ScNi2Ge (space group Fm-3m) | anisotropic Eliashberg theory in r²SCAN | r2SCAN superconducting critical temperature from the anisotropic Eliashberg equations 6.7 K
Sc6As5Se (space group C2/m) | anisotropic Eliashberg theory in r²SCAN | r2SCAN superconducting critical temperature from the anisotropic Eliashberg equations 0.0 K
ZrNb2N (space group P4/nmm) | anisotropic Eliashberg theory in r²SCAN | r2SCAN superconducting critical temperature from the anisotropic Eliashberg equations 11.9 K
Ni2ZrAl (space group Fm-3m) | anisotropic Eliashberg theory in r²SCAN | r2SCAN superconducting critical temperature from the anisotropic Eliashberg equations 6.6 K
Sr3Ga2Ge4 (space group P31m) | anisotropic Eliashberg theory in r²SCAN | r2SCAN superconducting critical temperature from the anisotropic Eliashberg equations 4.0 K
CaTaN2 (space group R-3m) | anisotropic Eliashberg theory in r²SCAN | r2SCAN superconducting critical temperature from the anisotropic Eliashberg equations 16.2 K
TaNb6Al (space group R-3m) | anisotropic Eliashberg theory in r²SCAN | r2SCAN superconducting critical temperature from the anisotropic Eliashberg equations 10.0 K
Sc6O5N (space group C2/m) | anisotropic Eliashberg theory in r²SCAN | r2SCAN superconducting critical temperature from the anisotropic Eliashberg equations 3.5 K
ErTi2Pt9 (space group P4/mmm) | anisotropic Eliashberg theory in r²SCAN | r2SCAN superconducting critical temperature from the anisotropic Eliashberg equations 0.0 K
ordered ZnGa0.25Al1.75 (space group P3m1) | anisotropic Eliashberg theory in r²SCAN | r2SCAN superconducting critical temperature from the anisotropic Eliashberg equations 1.5 K
Sc5O6 (space group C2/m) | anisotropic Eliashberg theory in r²SCAN | r2SCAN superconducting critical temperature from the anisotropic Eliashberg equations 6.1 K
ScW2C3 (space group P6_3/mmc) | anisotropic Eliashberg theory in r²SCAN | r2SCAN superconducting critical temperature from the anisotropic Eliashberg equations 11.0 K